Calculated properties

crystal	symmetry	case	method	remark	energy of substitution [eV]
Ag2SnSe3	Fdd2	substitutional Na on the Ag site (Na_Ag) (site 1 of 3), 1 in 8	PET-OMat-S (machine-learned potential)	-	-1.53
BaMg2Au	R3m	substitutional Cd on the Au site (Cd_Au), 1 in 8	TM	doubtful: it includes the strain energy of another functional's geometry	0.99
HfCo5	F-43m	Rh substituting for Co (16-fold site), 1 in 20	r²SCAN	doubtful: it includes the strain energy of another functional's geometry	-0.88
thortveitite-type scandium pyrogermanate	-	substitutional Cr on the Ge site (Cr_Ge), 1 in 6	r²SCAN	-	-0.62
CaCo5	P6/mmm	Ta substituting for Ca, 1 in 6	GGA-PBEsol	-	-0.38
Ba5Al5P	P-6m2	Y substituting for Ba (9-fold site), 1 in 15	r²SCAN+SOC	-	0.49
Ga5AlN6	Pmm2	Hg substituting for Ga (site 1 of 3), 1 in 20	HSE	-	5.96
CuSn2GaO4	C2/m	substitutional S on the O site (S_O) (next to 1 Ga and 3 Sn), 1 in 16	GGA-PBEsol	-	3.17
Mg4STe3	Pmn2_1	substitutional As on the S site (As_S), 1 in 4	HSE	doubtful: it includes the strain energy of another functional's geometry	3.13
BaSrHgSn	F-43m	substitutional Bi on the Sn site (Bi_Sn), 1 in 8	r²SCAN+D3(BJ)-ATM	-	-0.46
Ti4MoCu3	P4/mmm	substitutional Nb on the Mo site (Nb_Mo), 1 in 4	SOGGA11	doubtful: it includes the strain energy of another functional's geometry	0.49
Y8Ge5S	I-4	substitutional As on the Ge site (As_Ge) (site 2 of 2), 1 in 10	r²SCAN	-	-1.02
ScAu	Pm-3m	substitutional Y on the Sc site (Y_Sc), 1 in 16	r²SCAN-L	doubtful: it includes the strain energy of another functional's geometry	-0.03
YSc2In3N6	Pmmm	substitutional Si on the N site (Si_N) (next to 4 In and 2 Sc), 1 in 24	r²SCAN+D3(BJ)	doubtful: it includes the strain energy of another functional's geometry	5.33
Ag2GeSbS4	Pmn2_1	substitutional Se on the S site (Se_S) (site 2 of 3), 1 in 16	SOGGA	doubtful: it includes the strain energy of another functional's geometry	0.04
lacroixite (NaAlPO4F)	-	substitutional As on the P site (As_P), 1 in 4	r²SCAN+rVV10	-	4.02